Within LDA, La3Ag2NiGa2Sn (Imm2, No. 44) is found to have a density of states within about 0.4 eV of the Fermi level of 0.691 states/eV per atom.
Within r²SCAN, Hf6Sb2As (P-62m, No. 189) is found to have a volume of 20.9 Å³/atom.
Hf3ScSb2 (P-4m2, No. 115) was studied in PET-OMat-S (machine-learned potential), where its lowest optical phonon at the zone centre (negative if imaginary) equals 49.53 cm⁻¹.
InSc3N3Sb (P3m1) was studied in rev-vdW-DF2, where its formation energy equals -1.23 eV/atom.